Calculated properties

With PET-OMAD-S (machine-learned potential), we obtain for orthorhombic ordered AgCuZn<sub>0.25</sub>Cd<sub>0.75</sub> (No. 25) an atomic volume of 16.0 A^3/atom. Calculations on the (110) surface of rock-salt ScN (Fm-3m) (6.3 Å film) with RPBE yield a theoretical VBM–CBM gap of 0.94 eV. As measured, bulk ScN (Fm-3m) has a band gap of 0.9 eV. With DFT (r2SCAN), we obtain for the point defect O<sub>N</sub> in tetragonal Zr<sub>2</sub>N (No. 136) (1 in 8) a unit cell dimension a of 5.414 Å, a unit-cell parameter c of 3.302 Å, a ⟨d⟩ from the doped site to its 6 NNs of 2.289 Å and a ΔV<sub>atom</sub>/V<sub>atom</sub> of -0.150 %. With MACE-MPA-0 (machine-learned potential), we obtain for a neutral Al vacancy (site 2 of 4) in InAl4Sb5 (Cm) (30-atom cell, from the pure elements) a formation enthalpy of 1.72 eV.